{"formula": "PdTe", "case": "(11-20) film, about 10 Å thick, with Fe for the outermost Pd", "xc": "DFT (PBEsol)", "E_vac − E_F [eV]": 4.6}
{"formula": "Hf3Te2", "sg": "I4/mmm", "case": "S_Te, S doping level: 5.56%", "xc": "HSE06+D3(BJ)", "DOS near E_F (about ±0.4 eV) [states/eV per atom]": 0.357}
{"formula": "AsNaS2", "sg": "C2/c", "case": "(001) surface, 8.2 Å slab", "xc": "hybrid DFT (HSE06)", "ionization energy [eV]": 5.4}
{"formula": "Ta2Ru", "sg": "P-3m1", "case": "Nb substituting for Ta (next to 5 Ru and 3 Ta), 1 in 24", "xc": "DFT (r2SCAN)", "a-axis length [Å]": 4.525, "length of lattice vector c [Å]": 5.521, "mean dopant–neighbour distance over the 8 closest atoms [Å]": 2.774, "volume change per atom [%]": 0.039}
{"formula": "powellite (calcium molybdate)", "case": "Si_O, site fraction 1/16", "xc": "hybrid DFT (HSE06)", "average distance from the dopant site to its nearest neighbor [Å]": 1.678, "volume change per atom [%]": 6.556}
{"formula": "zinc metagermanate ilmenite", "case": "Zr_Zn, site fraction 1/8", "xc": "DFT (r2SCAN)", "a-axis length [Å]": 5.044, "length of lattice vector c [Å]": 14.08, "mean dopant–neighbour distance over the 3 closest atoms [Å]": 2.105, "volume change per atom [%]": 4.338}
{"formula": "CoNi4Pt4", "sg": "I4/mmm", "case": "Fe_Ni, site fraction 1/12", "xc": "HSE12", "maximum site-projected spin moment [μB]": 3.623}
{"formula": "Co2PtNi2", "case": "(10-11) film, about 9 Å thick (on the ordered crystal's own axes)", "xc": "DFT (PBEsol)", "DOS near E_F (about ±0.2 eV) [states/eV per atom]": 1.299, "spin polarisation near the Fermi level [%]": -71.90, "maximum site-projected spin moment [μB]": 1.971}
{"formula": "AgSr8", "sg": "I4/mmm", "case": "(001) surface, 6.6 Å slab", "xc": "DFT (r2SCAN)", "surface formation energy [J m-2]": 0.4}
{"formula": "CrMnO4", "sg": "Cmcm", "case": "Sc_Cr, site fraction 1/6", "xc": "r2SCAN+rVV10", "remark": "not the ground state", "net spin magnetisation per cell [μB]": 27, "maximum site-projected spin moment [μB]": 3.625}
{"formula": "Sc2GeS", "sg": "R-3m", "case": "N substituting for S, 1 in 7", "xc": "DFT (PBEsol)", "ΔE_sub [eV]": 1.3}
{"formula": "chalcopyrite zinc germanium phosphide", "sg": "I-42d", "xc": "MS1", "calculated largest energy gap near the Fermi level [eV]": 1.632, "calculated HOMO-LUMO gap [eV]": 1.632, "expt.": "band gap 2.2 eV"}